| Formula | Symmetry | Method | Highest polar longitudinal frequency [cm-1] |
|---|---|---|---|
| tetragonal Ba2CuTeO6 | I4/mmm | r2SCAN and HSE06 | 712 |
| rhombohedral BiTa3(PO4)6 | R3 | r2SCAN | 1260 |
| SrCa3O4 | Pm-3m | r2SCAN | 545 |
| cubic MgVO2 | Fd-3m | r2SCAN+U and HSE06 | 657 |
| BaGa2SiS6 | P1 | r2SCAN | 556 |
| MnO2 | I4/m | r2SCAN+U and HSE06 | 812 |
| orthorhombic Ba2GeO4 | Pnma | r2SCAN | 757 |
| triclinic NiTa2F12 | P-1 | r2SCAN+U+rVV10 and HSE06 | 744 |